Task: estimate the r²SCAN result for a neutral W-on-Mg antisite in Mg2WRh3 (space group P4/mmm) (24-atom cell, from the pure elements).
Answer: defect formation enthalpy ΔHf 0.47 eV

Q: What does HSE give for a neutral V vacancy (site 2 of 2) in V4AuCuC2 (space group P-6m2) (32-atom cell)?
A: The electronic DOS in a window of about ±0.4 eV centered on the Fermi energy is 0.503 states/eV per atom.

Q: What does HSE give for the V_Sc[0] defect (next to 8 Mg and 4 Sc) in HfSc4Mg3 (space group P4/mmm) (supercell of 32 atoms)?
A: The electronic DOS in a window of about ±0.4 eV centered on the Fermi energy is 0.716 states/eV per atom.

Q: What does HISS give for Cd2MgS2Se (space group Imm2)?
A: The calculated band gap is 2.82 eV.

Q: What does GGA-PBEsol give for Zn3NiRh2 (space group P-3m1)?
A: The lowest optical phonon frequency at Γ (imaginary shown as negative) is 67.68 1/cm.

Q: What does r²SCAN give for Ta substituting for Ti in Ti2ZnSn (space group I4/mmm) (1 in 18)?
A: The substitution energy E_sub is 0.67 eV.

Q: What does PET-OMat-S (machine-learned potential) give for a Ga3In2PSb4(11-20) slab (space group R3m) (film thickness 4.3 Å)?
A: The surface energy γ is 0.28 J m-2.

Task: estimate the HSE result for an ordered GeS0.5Te0.5(100) slab (space group P21/m) (film thickness 11.5 Å).
Answer: EA 3.40 eV

Q: What does GGA-PBEsol give for the Ru_Ta[0] defect in Ru6TaTi (space group P4/mmm) (supercell of 32 atoms)?
A: The electronic DOS in a window of about ±0.4 eV centered on the Fermi energy is 1.122 states/eV per atom.

Q: What does AM05 give for the S_i[0] defect in Zn5CdS5Se (space group Cm) (vs. pure elements, 36 atoms/cell) (remark: doubtful: it includes the strain energy of another functional's geometry)?
A: The defect formation enthalpy ΔHf is 1.54 eV.

Task: estimate the HSE result for Cu substituting for Ti in L12 TiPt3 (space group Pm-3m) (1 in 8) (remark: doubtful).
Answer: substitution energy E_sub 2.15 eV

Task: estimate the HSE result for an ordered In0.5Ga0.5Sb(110) slab (space group Pmc21) (film thickness 11.6 Å).
Answer: VBM depth below vacuum 4.86 eV

Q: What does HSE12s give for a SnAg4Pd(010) slab (space group C2/m) (film thickness 4.3 Å)?
A: The work function is 4.20 eV.

Q: What does MVS give for AlGa2N2As (space group P3m1)?
A: The electronic DOS in a window of about ±0.4 eV centered on the Fermi energy is 0.085 states/eV per atom.

Task: estimate the HSE06+D3 result for PbCa2Br6 (space group C2/m).
Answer: average interlayer spacing 6.428 angstrom

Task: estimate the r²SCAN result for the Zr_Al[0] defect (site 1 of 2) in ZrAl2PbO6 (space group R3) (supercell of 70 atoms).
Answer: avg. 1NN radial relaxation around the defect (+ outward, − inward) 0.156 angstrom and largest displacement of a host atom 0.200 angstrom

Q: What does r²SCAN give for a Co3Ti(0001) slab (space group R-3m) (film thickness 18.4 Å) (remark: doubtful)?
A: The surface energy γ is 2.34 J m-2.

Task: estimate the r²SCAN result for the Ga_Si defect in MnP-type platinum monosilicide (dopant: Ga, 12.5%).
Answer: electronic DOS in a window of about ±0.4 eV centered on the Fermi energy 0.209 states/eV per atom

Q: What does r2SCAN+rVV10 give for SnPt6Mg (space group P4/mmm)?
A: The electronic DOS in a window of about ±0.4 eV centered on the Fermi energy is 0.583 states/eV per atom.

Task: estimate the GGA-PBEsol result for the V_Cu[0] defect in Cu3YO4 (space group Pm-3n) (vs. pure elements, 32 atoms/cell).
Answer: defect formation enthalpy ΔHf 0.10 eV

Task: estimate the rVV10 result for HfSeH2 (space group R-3m).
Answer: hole effective mass (harmonic mean over directions) 0.549 m0, Voigt–Reuss–Hill shear modulus 31.11 GPa, Young's modulus (Voigt–Reuss–Hill average) 78.86 GPa, C11 181.1 GPa and C12 55.51 GPa

Q: What does GGA-PBEsol give for the V_Ge[0] defect (site 3 of 3) in Rh5Ge7 (space group I4mm) (Ge-rich environment, 36 atoms per supercell)?
A: The defect formation enthalpy ΔHf is 2.20 eV.

Q: What does HSE give for the O_N defect in GaFeMn6N2 (space group Fm-3m) (on 1 of 8 sublattice sites)?
A: The cell spin magnetic moment is 99.23 Bohr magnetons and the largest single-site spin moment (m_max) is 3.520 Bohr magnetons.

Task: estimate the OFR2 result for the V_Y[0] defect (12-fold site) in Pd5Y2Si2 (space group P4/mmm) (vs. pure elements, 36 atoms/cell) (remark: doubtful: it includes the strain energy of another functional's geometry).
Answer: defect formation enthalpy ΔHf 4.51 eV